Computed values

We ran MACE-MPA-0 (machine-learned potential) on Cd₂Ge₂Sb₃P (C2) and found that its lowest optical phonon at the zone centre (negative if imaginary) is 31.72 cm⁻¹. We ran TM on V₈Al (Immm) and found that its density of states within about 0.2 eV of the Fermi level is 1.334 states/eV per atom. When SrNbNO₂ (P4/mmm) is calculated with r2SCAN, the bulk modulus is 198 GPa. We ran r2SCAN+D3(BJ) on C12H12O4 (C2/m) (remark: without LO-TO splitting) and found that its highest zone-center phonon is 3165 cm⁻¹. When La₃TaSe₇ (Cmcm) is calculated with r2SCAN, the density is 6.301 g/cm³, the mean distance to the nearest neighbour is 2.727 Å, the lattice constant a is 14.10 Å, the lattice constant b is 8.975 Å, the lattice constant c is 9.584 Å and the mean distance from the Se site to its first shell of neighbours is 2.794 Å. When TiTaNiCu2 (P4/nmm) (-3.6% biaxial strain in the (110) plane) is calculated with r2SCAN+rVV10, the density of states within about 0.2 eV of the Fermi level is 0.509 states/eV per atom. We ran r2SCAN on WNi₇ (Fm-3m) and found that its formation energy is 0.06 eV per atom. We ran EAM (force field) on FePt6Ni (P4/mmm) (+4.5% biaxial strain in the (001) plane) and found that its energy relative to the unstrained cell is 35.91 meV/atom and its mean in-plane stress, positive in tension is 8.054 GPa. We ran PBEsol on MnFe₃B₄ (Pmm2) and found that its shear modulus (Hill average) is 169.5 GPa, its Young's modulus (Hill average) is 427.6 GPa, its Poisson's ratio (Hill average) is 0.262, its longitudinal speed of sound in a polycrystal is 8.624 km/s, its transverse speed of sound in a polycrystal is 4.900 km/s and its elastic Debye temperature is 817.3 K. When ZrNbSe₄ (P2/m) (-1.5% uniaxial strain along [001]) is calculated with r2SCAN+rVV10, the volume is 23.5 Å³ per atom. When CrCo₄Ga₃ (P4/mmm) is calculated with LDA, the elastic constant C13 is 213.3 GPa, the elastic constant C33 is 261.6 GPa, the elastic constant C44 is 135.5 GPa, the largest spin moment on one atom is 1.385 μB, the magnetocrystalline anisotropy (positive for an easy axis) is 0.032 meV/atom and the magnetocrystalline anisotropy per volume (positive for an easy axis) is 0.467 MJ/m³. When Ca2MnS3 (P-3m1) is calculated with r2SCAN (remark: not the ground state), the formation energy is -1.97 eV per atom. When Ti6PdSn (P3) is calculated with BEEF-vdW, the density of states within about 0.4 eV of the Fermi level is 1.234 states/eV per atom. We ran PBEsol on CuAu₅In₂ (Pmm2) (+2% biaxial strain in the (010) plane, other dimensions held) (remark: doubtful: the k-mesh, or the interpolation on it, may be too coarse) and found that its density of states within about 0.2 eV of the Fermi level is 0.320 states/eV per atom. When Ga₅AlAs₄Sb₂ (P3m1) (-2.4% biaxial strain in the (0001) plane) is calculated with r2SCAN, the energy relative to the unstrained cell is 14.72 meV/atom and the mean in-plane stress, positive in tension is -4.084 GPa. We ran SCAN on Rb2TaBr6 (Fm-3m) (on the lattice of Cs2TaBr6) and found that its density of states within about 0.2 eV of the Fermi level is 1.144 states/eV per atom. In the lab, unstrained ZnO (hexagonal (C6v)) shows a band gap of 3.44 eV (single crystal, direct). When B1 ZnO (+0.75% uniaxial strain along [001]) is calculated with sX-LDA, the calculated band gap is 2.97 eV. When InGa5Te3Se3 (Cm) (at 1 GPa) is calculated with HSE06+D3(BJ), the calculated smallest direct gap is 1.587 eV. When Ac₂HfN₂Te₂ (I4/mmm) is calculated with PBEsol, the volume is 23.0 Å³ per atom. When SrEuAg₄Sn₄ (P4mm) is calculated with SevenNet-l3i5 (machine-learned potential) (remark: without LO-TO splitting), the highest zone-center phonon is 161 cm⁻¹. When Fe₃Pt₂Ni (C2/m) (at 9 GPa) is calculated with EAM (force field), the volume is 11.5 Å³ per atom. When Nb₃MoN₄ (P-6m2) (+0.5% biaxial strain in the (0001) plane) is calculated with rev-vdW-DF2, the volume is 10.5 Å³ per atom. We ran HSEsol on BaGa₆ (Cmcm) and found that its volume is 21.4 Å³ per atom. We ran LDA on NbCoCu4 (F-43m) (+1.5% biaxial strain in the (001) plane) (remark: doubtful: the average over energy may be far from the value at the Fermi level itself, and can even change the other way) and found that its density of states within about 0.2 eV of the Fermi level is 0.408 states/eV per atom.